DFT results

formula	space group	case	theory	remark	result
BaSrMnO4	I4mm	-	r²SCAN+U	-	298 K rms displacement ⟨u_c²⟩^(1/2) of oxygen atoms 0.080 Å; square root of the mean-square displacement (MSD) of O along an axis normal to c at 298 K 0.079 Å
ScIrGe	Pnma	-	r²SCAN with spin–orbit coupling	The undoped crystal's own electrons and holes change the coefficient by 10 μV/K or more up to 10²¹ per cm³ at 300 K, up to 10²¹ at 600 K and up to 10²¹ at 900 K, and the second set's often at heavier doping and lower temperature too. Those values, of which some even have their sign reversed, hang on the overlap, and on giving electrons and holes the same relaxation time. HSE06 gives these bands no gap	c-axis electrical conductivity per relaxation time σ/τ of the undoped material at 300 K 74 ×10¹⁸ per Ω m s; c-axis electrical conductivity per relaxation time σ/τ of the undoped material at 600 K 75 ×10¹⁸ per Ω m s; c-axis electrical conductivity per relaxation time σ/τ of the undoped material at 900 K 78 ×10¹⁸ per Ω m s
rock-salt yttrium bismuthide	-	-	PBEsol with spin–orbit coupling	-	SC transition temperature (mu star = 0.10) 0.00 K; SC transition temperature (mu star = 0.16) 0.00 K
K2CoCr4O14·2H2O	P-1	-	r²SCAN+U and HSE06	-	maximum polar-mode LO frequency ωLO 3579 cm^-1
CuScOSe	P4/nmm	-	DFT (r2SCAN)	without LO-TO splitting	highest optical phonon frequency at Γ 568 cm^-1
Ag2In2SiS6	Cc	electrons	r²SCAN with spin–orbit coupling	-	300 K Seebeck coefficient when doped to 1e+18 carriers per cubic centimeter -315 μV K⁻¹; 300 K Seebeck coefficient when doped to 1e+19 carriers per cubic centimeter -137 μV K⁻¹; 300 K Seebeck coefficient when doped to 1e+20 carriers per cubic centimeter -39 μV K⁻¹
wurtsalt ZnZrN2	-	600 K	DFT (r2SCAN)	-	phononic part of the thermal conductivity 3.8 W m⁻¹ K⁻¹; isotopically pure lattice thermal conductivity 3.8 W m⁻¹ K⁻¹; lattice thermal conductivity including grain-boundary scattering (100 nm grains) 3.2 W m⁻¹ K⁻¹; phonon thermal diffusivity Dph 1.2 mm²/s; volumetric specific heat at constant volume 3.15 MJ/(m³ K); heat-capacity-weighted relative anharmonic linewidth (% of phonon frequency) 7.7
sodium bifluoride	R-3m	hole transport	r²SCAN with spin–orbit coupling	The holes are so heavy that they may hop rather than move in bands, which the calculation assumes	300 K Seebeck coefficient when doped to 1e+18 carriers per cubic centimeter 838 μV K⁻¹; 300 K Seebeck coefficient when doped to 1e+19 carriers per cubic centimeter 640 μV K⁻¹; 300 K Seebeck coefficient when doped to 1e+20 carriers per cubic centimeter 444 μV K⁻¹; 300 K Seebeck coefficient when doped to 1e+21 carriers per cubic centimeter 261 μV K⁻¹